DFT results

## perovskite BaTiO3 with 3 Sn for Ti in 8 formula units, one quasi-random cell, stress-free, space group Cm, pseudocubic axes a ≤ b ≤ c
DFT (PBEsol) results
remark: not checked against measurements; includes local shifts around the defects
average a-axis polar displacement of titanium atoms: 0.048 Å
mean Ti polar displacement ⟨u_b⟩: 0.104 Å
average Ti polar off-centering along c: 0.104 Å

## rutile TiO2 with 4 interstitial H and 1 Ti vacancy in 8 formula units, lowest arrangement found, stress-free, space group P1, the ideal rutile cell's axes a ≤ b
DFT (PBEsol) results
remark: not checked against measurements; undoped rutile TiO2 comes out much too soft; includes local shifts around the defects
average a-axis polar displacement of titanium atoms: 0.011 Å
mean Ti polar displacement ⟨u_b⟩: 0.067 Å
average Ti polar off-centering along c: 0.068 Å

## TiO2 in the rutile structure with Lu on 2 of the Ti sites and 1 O site left vacant in 16 formula units, lowest arrangement found, stress-free, space group P1, the ideal rutile cell's axes a ≤ b
DFT-LDA results
remark: not checked against measurements; the rutile cell can't hold a distortion that may lower it; undoped rutile TiO2 comes out much too soft; includes local shifts around the defects
average a-axis polar displacement of titanium atoms: 0.039 Å
mean Ti polar displacement ⟨u_b⟩: 0.037 Å
average Ti polar off-centering along c: 0.014 Å

## anatase TiO2 co-doped with 1 Al and 1 Sb on Ti sites per 16 formula units, lowest arrangement found, stress-free, space group Pmm2, the ideal anatase cell's axes a ≤ b
DFT-LDA results
remark: not checked against measurements; includes local shifts around the defects
average a-axis polar displacement of titanium atoms: 0.000 Å
mean Ti polar displacement ⟨u_b⟩: 0.000 Å
average Ti polar off-centering along c: 0.006 Å
P_ion (formal charges): 0.5 μC/cm2

## perovskite SrTiO3 with 3 Ba for Sr in 4 formula units, lowest arrangement found, (001) film at 0% biaxial strain, space group Pm, pseudocubic axes a ≤ b
r2SCAN+rVV10 results
remark: not checked against measurements; for one orientation of the dopants; omits the quantum motion that keeps real SrTiO3 non-polar; includes local shifts around the defects
average a-axis polar displacement of titanium atoms: 0.092 Å
mean Ti polar displacement ⟨u_b⟩: 0.092 Å
average Ti polar off-centering along c: 0.091 Å

## 8-formula-unit anatase TiO2 supercell with 5 Zr substituted for Ti, one quasi-random cell, stress-free, space group P2, the ideal anatase cell's axes a ≤ b
DFT-LDA results
remark: not checked against measurements; includes local shifts around the defects
average a-axis polar displacement of titanium atoms: 0.005 Å
mean Ti polar displacement ⟨u_b⟩: 0.005 Å
average Ti polar off-centering along c: 0.000 Å
P_ion (formal charges): 0.1 μC/cm2

## rutile TiO2 with 1 La_Ti and 1 H_i per 8-f.u. cell, lowest arrangement found, stress-free, space group P1, the ideal rutile cell's axes a ≤ b
DFT-LDA results
remark: not checked against measurements; the rutile cell is partly reconstructed; undoped rutile TiO2 comes out much too soft; includes local shifts around the defects
average a-axis polar displacement of titanium atoms: 0.026 Å
mean Ti polar displacement ⟨u_b⟩: 0.039 Å
average Ti polar off-centering along c: 0.015 Å
P_ion (formal charges): 7.7 μC/cm2

## TiO2:Sc,F (rutile, 1 Sc_Ti + 1 F_O in 16 f.u.), lowest arrangement found, stress-free, space group Cm, the ideal rutile cell's axes a ≤ b
r2SCAN+rVV10 results
remark: not checked against measurements; functionals disagree on how polar it is; undoped rutile TiO2 comes out much too soft; includes local shifts around the defects
average a-axis polar displacement of titanium atoms: 0.006 Å
mean Ti polar displacement ⟨u_b⟩: 0.006 Å
average Ti polar off-centering along c: 0.015 Å

## Ca-substituted perovskite SrTiO3 (4 Ca on Sr sites per 8 formula units), one quasi-random cell, (001) film at -1% biaxial strain, space group Pm, pseudocubic axes a ≤ b
DFT (PBEsol) results
remark: not checked against measurements; the perovskite cell's tilts and polarity may come from its cation order; for one orientation of the dopants; omits the quantum motion that keeps real SrTiO3 non-polar; includes local shifts around the defects
average a-axis polar displacement of titanium atoms: 0.000 Å
mean Ti polar displacement ⟨u_b⟩: 0.009 Å
average Ti polar off-centering along c: 0.115 Å

## perovskite-type SrTiO3 co-doped on the Sr sublattice with 1 La and 1 Na per 8 formula units, lowest arrangement found, stress-free, space group C2, pseudocubic axes a ≤ b ≤ c
r2SCAN+rVV10 results
remark: not checked against measurements; functionals disagree on whether it's polar; omits the quantum motion that keeps real SrTiO3 non-polar; includes local shifts around the defects
average a-axis polar displacement of titanium atoms: 0.029 Å
mean Ti polar displacement ⟨u_b⟩: 0.029 Å
average Ti polar off-centering along c: 0.000 Å

## rutile TiO2 with 2 Al for Ti and 1 O vacancy in 8 formula units, lowest arrangement found, (101) film strained 50% of the way to the lattice of MoO2, space group P1, the ideal rutile cell's axes
DFT-LDA results
remark: not checked against measurements; undoped rutile TiO2 comes out much too soft; includes local shifts around the defects
average a-axis polar displacement of titanium atoms: 0.049 Å
mean Ti polar displacement ⟨u_b⟩: 0.051 Å
average Ti polar off-centering along c: 0.042 Å
P_ion (formal charges): 15.0 μC/cm2

## TiO2 in the rutile structure with Y on 2 of the Ti sites and 1 O site left vacant in 8 formula units, lowest arrangement found, (110) film clamped to the lattice of SnO2, space group Imm2, the ideal rutile cell's axes a ≤ b
DFT-LDA results
remark: not checked against measurements; for one orientation of the dopants; undoped rutile TiO2 comes out much too soft; includes local shifts around the defects
average a-axis polar displacement of titanium atoms: 0.073 Å
mean Ti polar displacement ⟨u_b⟩: 0.073 Å
average Ti polar off-centering along c: 0.000 Å
P_ion (formal charges): 10.2 μC/cm2

## anatase polymorph of TiO2 with substitution of 1 Ti by Al and 1 O by F in every 16 formula units, lowest arrangement found, stress-free, space group Pm, the ideal anatase cell's axes a ≤ b
r2SCAN+rVV10 results
remark: not checked against measurements; includes local shifts around the defects
average a-axis polar displacement of titanium atoms: 0.010 Å
mean Ti polar displacement ⟨u_b⟩: 0.000 Å
average Ti polar off-centering along c: 0.024 Å
P_ion (formal charges): 3.9 μC/cm2

## TiO2:W,N (rutile, 1 W_Ti + 2 N_O in 8 f.u.), lowest arrangement found, stress-free, space group Cm, the ideal rutile cell's axes a ≤ b
DFT-LDA results
remark: not checked against measurements; undoped rutile TiO2 comes out much too soft; includes local shifts around the defects
average a-axis polar displacement of titanium atoms: 0.014 Å
mean Ti polar displacement ⟨u_b⟩: 0.014 Å
average Ti polar off-centering along c: 0.055 Å

## perovskite SrTiO3 with 1 Ba for Sr in 4 formula units, (001) film at 0% biaxial strain, space group Pm, pseudocubic axes a ≤ b
DFT-LDA results
remark: not checked against measurements; for one orientation of the dopants; its symmetry isn't settled; omits the quantum motion that keeps real SrTiO3 non-polar; includes local shifts around the defects
average a-axis polar displacement of titanium atoms: 0.037 Å
mean Ti polar displacement ⟨u_b⟩: 0.037 Å
average Ti polar off-centering along c: 0.029 Å

## SrTiO3 perovskite (1 Ga replacing Ti, 1 H interstitial, 4-f.u. cell), lowest arrangement found, stress-free, space group Pm, pseudocubic axes a ≤ b ≤ c
DFT-LDA results
remark: not checked against measurements; omits the quantum motion that keeps real SrTiO3 non-polar; includes local shifts around the defects
average a-axis polar displacement of titanium atoms: 0.001 Å
mean Ti polar displacement ⟨u_b⟩: 0.104 Å
average Ti polar off-centering along c: 0.000 Å

## perovskite SrTiO3 with 1 Zr for Ti in 4 formula units, (001) film clamped to the lattice of SrVO3, space group P4, pseudocubic axes a ≤ b
DFT-LDA results
remark: not checked against measurements; for one orientation of the dopants; omits the quantum motion that keeps real SrTiO3 non-polar; includes local shifts around the defects
average a-axis polar displacement of titanium atoms: 0.000 Å
mean Ti polar displacement ⟨u_b⟩: 0.000 Å
average Ti polar off-centering along c: 0.118 Å

## perovskite-structured BaTiO3, (001) film at -3% biaxial strain, space group P4mm, pseudocubic axes a ≤ b
DFT-LDA results
remark: not checked against measurements
average a-axis polar displacement of titanium atoms: 0.000 Å
mean Ti polar displacement ⟨u_b⟩: 0.000 Å
average Ti polar off-centering along c: 0.206 Å

## perovskite SrTiO3 with 2 Y for Sr and 1 Sr vacancy in 8 formula units, lowest arrangement found, stress-free, space group Pmm2, pseudocubic axes a ≤ b ≤ c
DFT (PBEsol) results
remark: not checked against measurements; omits the quantum motion that keeps real SrTiO3 non-polar; includes local shifts around the defects
average a-axis polar displacement of titanium atoms: 0.000 Å
mean Ti polar displacement ⟨u_b⟩: 0.000 Å
average Ti polar off-centering along c: 0.208 Å

## 8-formula-unit anatase TiO2 supercell with 1 Hf substituted for Ti, (001) film at +2% biaxial strain, space group P2, the ideal anatase cell's axes a ≤ b
r2SCAN+rVV10 results
remark: not checked against measurements; includes local shifts around the defects
average a-axis polar displacement of titanium atoms: 0.007 Å
mean Ti polar displacement ⟨u_b⟩: 0.007 Å
average Ti polar off-centering along c: 0.000 Å

## Ruddlesden-Popper Ba3Ti2O7, (001) film at +2% biaxial strain, space group Fmm2, the ideal Ruddlesden-Popper cell's axes a ≤ b
DFT (PBEsol) results
remark: not checked against measurements
average a-axis polar displacement of titanium atoms: 0.140 Å
mean Ti polar displacement ⟨u_b⟩: 0.140 Å
average Ti polar off-centering along c: 0.000 Å

## rutile-type TiO2 incorporating 3 Sc on the Ti sublattice and 1 Sc in the interstices per 16 formula units, lowest arrangement found, stress-free, space group P1, the ideal rutile cell's axes a ≤ b
r2SCAN+rVV10 results
remark: not checked against measurements; the rutile cell can't hold a distortion that may lower it; undoped rutile TiO2 comes out much too soft; includes local shifts around the defects
average a-axis polar displacement of titanium atoms: 0.012 Å
mean Ti polar displacement ⟨u_b⟩: 0.007 Å
average Ti polar off-centering along c: 0.026 Å
P_ion (formal charges): 3.7 μC/cm2

## Ca-substituted perovskite SrTiO3 (4 Ca on Sr sites per 8 formula units), one quasi-random cell, (110) film clamped to the lattice of SrRuO3, space group Pm, pseudocubic axes a ≤ b
DFT-LDA results
remark: not checked against measurements; the perovskite cell's tilts and polarity may come from its cation order; functionals give different space groups; for one orientation of the dopants; omits the quantum motion that keeps real SrTiO3 non-polar; includes local shifts around the defects
average a-axis polar displacement of titanium atoms: 0.026 Å
mean Ti polar displacement ⟨u_b⟩: 0.137 Å
average Ti polar off-centering along c: 0.000 Å

## anatase TiO2 co-doped with 1 La and 1 Sb on Ti sites per 8 formula units, lowest arrangement found, stress-free, space group P1, the ideal anatase cell's axes a ≤ b
r2SCAN+rVV10 results
remark: not checked against measurements; includes local shifts around the defects
average a-axis polar displacement of titanium atoms: 0.036 Å
mean Ti polar displacement ⟨u_b⟩: 0.001 Å
average Ti polar off-centering along c: 0.047 Å

## TiO2 (anatase, 12 f.u.) with 2 of the Ti sites occupied by La and 1 of the O sites vacant, lowest arrangement found, stress-free, space group P1, the ideal anatase cell's axes a ≤ b
DFT (PBEsol) results
remark: not checked against measurements; the anatase cell is partly reconstructed; includes local shifts around the defects
average a-axis polar displacement of titanium atoms: 0.033 Å
mean Ti polar displacement ⟨u_b⟩: 0.037 Å
average Ti polar off-centering along c: 0.015 Å
P_ion (formal charges): 14.0 μC/cm2

## Zr-substituted perovskite SrTiO3 (1 Zr on Ti sites per 4 formula units), (110) film at +2% biaxial strain, space group P1, pseudocubic axes a ≤ b
DFT (PBEsol) results
remark: not checked against measurements; for one orientation of the dopants; omits the quantum motion that keeps real SrTiO3 non-polar; includes local shifts around the defects
average a-axis polar displacement of titanium atoms: 0.065 Å
mean Ti polar displacement ⟨u_b⟩: 0.074 Å
average Ti polar off-centering along c: 0.112 Å

## TiO2:Al,F (rutile, 1 Al_Ti + 1 F_O in 8 f.u.), lowest arrangement found, (110) film clamped to the lattice of RuO2, space group Cm, the ideal rutile cell's axes a ≤ b
DFT-LDA results
remark: not checked against measurements; undoped rutile TiO2 comes out much too soft; includes local shifts around the defects
average a-axis polar displacement of titanium atoms: 0.010 Å
mean Ti polar displacement ⟨u_b⟩: 0.010 Å
average Ti polar off-centering along c: 0.129 Å

## anatase TiO2 with 2 Lu for Ti and 1 O vacancy in 12 formula units, lowest arrangement found, stress-free, space group P1, the ideal anatase cell's axes a ≤ b
DFT-LDA results
remark: not checked against measurements; includes local shifts around the defects
average a-axis polar displacement of titanium atoms: 0.007 Å
mean Ti polar displacement ⟨u_b⟩: 0.007 Å
average Ti polar off-centering along c: 0.009 Å
P_ion (formal charges): 1.7 μC/cm2

## anatase polymorph of TiO2 with substitution of 1 Ti by Gd and 1 O by F in every 8 formula units, lowest arrangement found, stress-free, space group Cm, the ideal anatase cell's axes a ≤ b
DFT (PBEsol) results
remark: not checked against measurements; includes local shifts around the defects
average a-axis polar displacement of titanium atoms: 0.018 Å
mean Ti polar displacement ⟨u_b⟩: 0.000 Å
average Ti polar off-centering along c: 0.057 Å

## perovskite-structured SrTiO3, (111) film at 0% biaxial strain, space group Cc, pseudocubic axes a ≤ b ≤ c
DFT (PBEsol) results
remark: not checked against measurements; functionals disagree on whether it's polar; its symmetry isn't settled; omits the quantum motion that keeps real SrTiO3 non-polar
average a-axis polar displacement of titanium atoms: 0.051 Å
mean Ti polar displacement ⟨u_b⟩: 0.050 Å
average Ti polar off-centering along c: 0.050 Å

## TiO2:Al,F (rutile, 1 Al_Ti + 1 F_O in 8 f.u.), lowest arrangement found, (110) film clamped to the lattice of IrO2, space group Cm, the ideal rutile cell's axes a ≤ b
DFT (PBEsol) results
remark: not checked against measurements; undoped rutile TiO2 comes out much too soft; includes local shifts around the defects
average a-axis polar displacement of titanium atoms: 0.004 Å
mean Ti polar displacement ⟨u_b⟩: 0.004 Å
average Ti polar off-centering along c: 0.218 Å

## (110) superlattice composed of the perovskites SrTiO3 and CaTiO3, 1 and 1 cation planes in turn, stress-free, space group P42mc, pseudocubic axes a ≤ b
DFT-LDA results
remark: not checked against measurements; omits the quantum motion that keeps real SrTiO3 non-polar
average a-axis polar displacement of titanium atoms: 0.000 Å
mean Ti polar displacement ⟨u_b⟩: 0.000 Å
average Ti polar off-centering along c: 0.127 Å